First-principles data

formula & symmetry & system & method & remark & result \\
\hline
LaYPdCu & F-43m & Ni substituting for Cu, 1 in 8 & r2SCAN & - & lattice parameter along the a axis 7.147 Å; doped-site bond distance d_avg, averaged over the 8 nearest neighbours 3.046 Å; relative change in volume per atom -0.484 % \\
Sr7H12Br2 & P-6 & I substituting for Br (15-fold site), 1 in 6 & r2SCAN & - & lattice parameter along the a axis 10.08 Å; c lattice constant 4.020 Å; doped-site bond distance d_avg, averaged over the 15 nearest neighbours 3.327 Å; relative change in volume per atom 1.055 % \\
PuOsB4 & No. 65 & Cu-for-Os substitution, 1 in 4 & PBEsol & not the ground state & lattice parameter along the a axis 7.298 Å; unit-cell parameter b 9.351 Å; c lattice constant 3.495 Å; doped-site bond distance d_avg, averaged over the 10 nearest neighbours 2.341 Å; relative change in volume per atom -0.642 % \\
Ga2V2O7 & No. 12 & - & r2SCAN & - & lattice parameter along the a axis 6.040 Å; unit-cell parameter b 8.478 Å; c lattice constant 5.043 Å; density 4.622 g/cm3; mean NN distance 1.813 Å; lattice parameter β (conventional cell) 100.6 degrees \\
chalcopyrite CuInSe2 & No. 122 & Fe-for-Cu substitution, 12.5% Fe & r2SCAN & - & lattice parameter along the a axis 5.817 Å; c lattice constant 11.68 Å; doped-site bond distance d_avg, averaged over the 4 nearest neighbours 2.443 Å; relative change in volume per atom 0.586 % \\
PtTe & No. 166 & Ge-for-Te substitution, 1 in 14 & r2SCAN+D3(BJ) & - & lattice parameter along the a axis 3.960 Å; c lattice constant 20.10 Å; doped-site bond distance d_avg, averaged over the 3 nearest neighbours 2.398 Å; relative change in volume per atom -0.191 % \\
ScMoC2 & - & (11-20) slab, about 8 Å thick (on the ordered crystal's own axes) & PBEsol & - & lattice parameter along the a axis 5.376 Å; unit-cell parameter b 10.39 Å; mean NN distance 2.006 Å; out-of-plane distance between the outermost atoms 6.258 Å \\
ScIn2GaN4 & R3m & Si substituting for In (site 2 of 2), 1 in 8 & r2SCAN & - & lattice parameter along the a axis 3.183 Å; c lattice constant 30.90 Å; doped-site bond distance d_avg, averaged over the 6 nearest neighbours 2.031 Å; relative change in volume per atom -1.690 % \\